Simulation summary

VSnO2 in R-3m | TM | density of states within about 0.4 eV of the Fermi level 0.496 states/eV per atom | spin polarisation near the Fermi level 78.92 % | largest spin moment on one atom 1.773 μB
discandium carbide in P-3m1, Ca-for-Sc substitution, 1 out of 18 | HSE06 | density of states within about 0.4 eV of the Fermi level 0.527 states/eV per atom
CaCo₂BP in I4mm, Mn-for-Co substitution, 1 out of 10 | r²SCAN | density of states within about 0.4 eV of the Fermi level 0.437 states/eV per atom
Pd₃AuBi₂Sb₆ in R-3, neutral Bi vacancy, 48-atom supercell | HSE06 | density of states within about 0.4 eV of the Fermi level 0.357 states/eV per atom
Mo2As3 in P-6m2 | r²SCAN | density of states within about 0.4 eV of the Fermi level 0.275 states/eV per atom
In4GaAs5 in I4/m | SCAN+rVV10 | density of states within about 0.4 eV of the Fermi level 0.490 states/eV per atom
La₂Pt₃GaSi₄ in P-4m2 | BEEF-vdW | density of states within about 0.4 eV of the Fermi level 0.343 states/eV per atom
ZrNi₂Si₂ in I4/mmm, Ag-for-Zr substitution, 1 out of 5 | LDA | density of states within about 0.4 eV of the Fermi level 0.548 states/eV per atom
Pd₃Bi in Pmma | HSE12 | density of states within about 0.4 eV of the Fermi level 0.328 states/eV per atom
MnCo₂Al in Fm-3m | HSE06 | density of states within about 0.4 eV of the Fermi level 0.438 states/eV per atom | spin polarisation near the Fermi level -40.76 % | largest spin moment on one atom 3.963 μB
W₃RhB₃ in Cmcm, S-for-B substitution (next to 2 B), 1 out of 18 | HSE12s | density of states within about 0.4 eV of the Fermi level 0.292 states/eV per atom
Hf2B3 in Cmcm, Al substituting for B (site 3 of 3), 1 in 30 | HISS | density of states within about 0.4 eV of the Fermi level 0.176 states/eV per atom
Zr3Ti2Ir3 in P63/mcm, Fe substituting for Ir, 8.33% Fe | HSE06 | density of states within about 0.4 eV of the Fermi level 0.725 states/eV per atom
Sc₄Au₂CuGa in R-3m, Sn-for-Ga substitution, 1 out of 4 | HISS | density of states within about 0.4 eV of the Fermi level 0.449 states/eV per atom
Co₃Zn in P4/mmm, neutral Co-on-Zn antisite defect, 32-atom supercell | BEEF-vdW | density of states within about 0.4 eV of the Fermi level 1.062 states/eV per atom | spin polarisation near the Fermi level -66.29 % | net spin moment of the cell 37.68 μB | largest spin moment on one atom 1.664 μB
Pt₂Se₃Te in P3m1 | rVV10 | density of states within about 0.4 eV of the Fermi level 0.344 states/eV per atom